{"formula": "Ca₃Cr₂Si₃O₁₂", "sg": "No. 230", "xc": "r2SCANh", "remark": "in its own antiferromagnetic order", "magnetic moment [μB per atom]": 0.00}
{"formula": "CeCo₃B₂", "sg": "No. 191", "xc": "MS2", "magnetic moment [μB per atom]": 0.02}